Computed values

DFT (r2SCAN) gives the (210) Ti13Mo4Pt15N6 surface in Pm-3m a specific surface energy of 2.54 J/m².

DFT (r2SCAN) predicts that the (100) Co3In6Te surface in I4/mmm has a specific surface energy of 0.60 J/m².